Calculated properties

orthorhombic V2ZrB4 (Immm, #71) was studied in r²SCAN, where its V_zz at the Zr nucleus equals -2.40 ×10²¹ V/m², its Zr quadrupolar asymmetry parameter η_Q equals 0.43, its magnitude of C_Q(Zr) equals 10.2 MHz, its highest Zr NQR frequency equals 2.96 MHz, its V_zz at the V nucleus equals -3.71 ×10²¹ V/m² and its V quadrupolar asymmetry parameter η_Q equals 0.63.

Within r2SCAN+rVV10, MgSb (Pnma) is found to have a V_zz at the Mg nucleus of 1.19 ×10²¹ V/m², a Mg quadrupolar asymmetry parameter η_Q of 0.56, a magnitude of C_Q(Mg) of 5.73 MHz, a highest Mg NQR frequency of 1.63 MHz, a V_zz at the Sb nucleus of 39.2 ×10²¹ V/m² and a Sb quadrupolar asymmetry parameter η_Q of 0.26.

Within r²SCAN, ZrTi2As (Cmcm) is found to have a V_zz at the Zr nucleus of -5.57 ×10²¹ V/m², a Zr quadrupolar asymmetry parameter η_Q of 0.64, a magnitude of C_Q(Zr) of 23.7 MHz, a highest Zr NQR frequency of 6.66 MHz, a V_zz at the Ti nucleus of -1.96 ×10²¹ V/m² and a Ti quadrupolar asymmetry parameter η_Q of 0.82.

Within r²SCAN, orthorhombic VCoS2 (Pnma, #62) is found to have a V_zz at the Co nucleus of 5.41 ×10²¹ V/m², a Co quadrupolar asymmetry parameter η_Q of 0.90, a magnitude of C_Q(Co) of 55.0 MHz, a highest Co NQR frequency of 10.8 MHz, a V_zz at the V nucleus of 2.02 ×10²¹ V/m² and a V quadrupolar asymmetry parameter η_Q of 0.85.

tetragonal CuPt2ScLa (I-4m2, #119) was studied in r²SCAN, where its V_zz at the La nucleus equals 8.60 ×10²¹ V/m², its La quadrupolar asymmetry parameter η_Q equals 0.00, its magnitude of C_Q(La) equals 42.9 MHz, its highest La NQR frequency equals 9.18 MHz, its V_zz at the Sc nucleus equals 0.77 ×10²¹ V/m² and its Sc quadrupolar asymmetry parameter η_Q equals 0.00.

P-copper(I) tetrathiomolybdate was studied in r2SCAN+rVV10, where its V_zz at the Cu nucleus equals 1.63 ×10²¹ V/m², its Cu quadrupolar asymmetry parameter η_Q equals 0.99, its magnitude of C_Q(Cu) equals 8.68 MHz, its highest Cu NQR frequency equals 4.99 MHz, its V_zz at the Mo nucleus equals 2.99 ×10²¹ V/m² and its Mo quadrupolar asymmetry parameter η_Q equals 0.00.

orthorhombic SrAgTl2Cl5 (Cmc21, #36) was studied in r2SCAN+rVV10, where its V_zz at the Ag nucleus equals 7.85 ×10²¹ V/m², its Ag quadrupolar asymmetry parameter η_Q equals 0.34, its V_zz at the Sr nucleus equals -2.18 ×10²¹ V/m², its Sr quadrupolar asymmetry parameter η_Q equals 0.86, its magnitude of C_Q(Sr) equals 16.1 MHz and its highest Sr NQR frequency equals 2.51 MHz.

Within r2SCAN+U+rVV10, monoclinic SnNiF4 (C2, #5) is found to have a V_zz at the Sn nucleus of -20.5 ×10²¹ V/m² and a Sn quadrupolar asymmetry parameter η_Q of 0.48.

Within r²SCAN, BaLaMg2Sn2 (P-3m1) is found to have a V_zz at the Sn nucleus of 0.27 ×10²¹ V/m² and a Sn quadrupolar asymmetry parameter η_Q of 0.00.

hexagonal Sn3Rh2Ti3 (P-62m, #189) was studied in r²SCAN, where its V_zz at the Sn nucleus equals -13.6 ×10²¹ V/m² and its Sn quadrupolar asymmetry parameter η_Q equals 0.30.

CaZr4Pd5 (P4/mmm) was studied in r²SCAN, where its V_zz at the Ca nucleus equals -2.76 ×10²¹ V/m², its Ca quadrupolar asymmetry parameter η_Q equals 0.00, its magnitude of C_Q(Ca) equals 2.72 MHz and its highest Ca NQR frequency equals 0.583 MHz.

Within r2SCAN+rVV10, orthorhombic CuYBaTeSe2 (Cmcm, #63) is found to have a V_zz at the Cu nucleus of 1.35 ×10²¹ V/m², a Cu quadrupolar asymmetry parameter η_Q of 0.60, a magnitude of C_Q(Cu) of 7.16 MHz, a highest Cu NQR frequency of 3.79 MHz, a V_zz at the Te nucleus of -10.0 ×10²¹ V/m² and a Te quadrupolar asymmetry parameter η_Q of 0.29.

Within r²SCAN, MnRhPtGa (I-4m2) is found to have a V_zz at the Mn nucleus of -1.72 ×10²¹ V/m², a Mn quadrupolar asymmetry parameter η_Q of 0.00, a magnitude of C_Q(Mn) of 13.8 MHz, a highest Mn NQR frequency of 4.13 MHz, a V_zz at the Rh nucleus of 5.17 ×10²¹ V/m² and a Rh quadrupolar asymmetry parameter η_Q of 0.00.

Within r2SCAN+rVV10, orthorhombic RbCs2OCl (Cmcm, #63) is found to have a V_zz at the Cl nucleus of 1.05 ×10²¹ V/m², a Cl quadrupolar asymmetry parameter η_Q of 0.61, a magnitude of C_Q(Cl) of 2.07 MHz and a highest Cl NQR frequency of 1.10 MHz.

monoclinic AgZr4Si4 (C2/m, #12) was studied in r²SCAN, where its V_zz at the Ag nucleus equals -4.02 ×10²¹ V/m² and its Ag quadrupolar asymmetry parameter η_Q equals 0.03.

Within r²SCAN, monoclinic V2LiKO6 (C2/c, #15) is found to have a V_zz at the K nucleus of 2.22 ×10²¹ V/m², a K quadrupolar asymmetry parameter η_Q of 0.23, a magnitude of C_Q(K) of 3.23 MHz, a highest K NQR frequency of 1.63 MHz, a V_zz at the Li nucleus of -0.101 ×10²¹ V/m² and a Li quadrupolar asymmetry parameter η_Q of 0.35.